{"compound": "GaLaRh2Sn", "space_group": "P4/nmm", "method": "DFT (r2SCAN)", "real permittivity ε′ at 633 nm": 4.0, "imaginary part of the dielectric function at 633 nm": 18}
{"compound": "BaAu4Ga2Al", "space_group": "R-3m", "method": "DFT (r2SCAN)", "real permittivity ε′ at 633 nm": -6.1, "imaginary part of the dielectric function at 633 nm": 21}
{"compound": "CuIrTi2", "space_group": "Fm-3m", "method": "DFT (r2SCAN)", "real permittivity ε′ at 633 nm": 1.9, "imaginary part of the dielectric function at 633 nm": 9.7}
{"compound": "Ag2Au5Ba4", "space_group": "P2/m", "method": "DFT (r2SCAN)", "real permittivity ε′ at 633 nm": -1.2, "imaginary part of the dielectric function at 633 nm": 13}